Computed values

Calculations on the neutral Hg(Mg) defect (site 1 of 2) in ordered Mg0.75Hg0.25O (Cmmm) (calculated in a cell of 32 atoms) with HSEsol yield a calculated largest eigenvalue gap in the neighborhood of the Fermi level of 1.679 eV and a calculated energy of the lowest unoccupied state relative to the highest occupied state of 1.679 eV.
Calculations on a neutral O vacancy (next to 2 Al and 1 Sc) in ScAl3O6 (Cm) (30-atom cell) with DFT (r2SCAN) yield a calculated largest eigenvalue gap in the neighborhood of the Fermi level of 2.213 eV and a calculated energy of the lowest unoccupied state relative to the highest occupied state of 2.041 eV.
Calculations on Ge3Si (P-4m2) with HSEsol yield a calculated largest eigenvalue gap in the neighborhood of the Fermi level of 0.713 eV and a calculated energy of the lowest unoccupied state relative to the highest occupied state of 0.713 eV.
With PBE0, we obtain for the As(Se) defect in ordered WS1.5Se0.5 (P3m1) (1/4 substitution) a calculated largest eigenvalue gap in the neighborhood of the Fermi level of 1.106 eV and a calculated energy of the lowest unoccupied state relative to the highest occupied state of 0.000 eV.
With DFT-LDA, we obtain for the neutral v(Al) defect (next to 4 P) in Ga6Al2P7As (P3m1) (calculated in a cell of 48 atoms) (remark: doubtful) a calculated largest eigenvalue gap in the neighborhood of the Fermi level of 0.749 eV.
Calculations on the neutral Li(i) defect in cubic antiperovskite Na3OCl (calculated in a cell of 40 atoms) with mBJ yield a calculated largest eigenvalue gap in the neighborhood of the Fermi level of 4.197 eV and a calculated energy of the lowest unoccupied state relative to the highest occupied state of 0.000 eV.
With PBE+D3(BJ), we obtain for the neutral Se(W) defect (next to 6 Se) in ordered WSe1.5Te0.5 (P3m1) (calculated in a cell of 24 atoms) a calculated largest eigenvalue gap in the neighborhood of the Fermi level of 0.300 eV and a calculated energy of the lowest unoccupied state relative to the highest occupied state of 0.000 eV.
With AM05, we obtain for Zn3CdTe2Se2 (Cmm2) a calculated largest eigenvalue gap in the neighborhood of the Fermi level of 0.694 eV and a calculated energy of the lowest unoccupied state relative to the highest occupied state of 0.694 eV.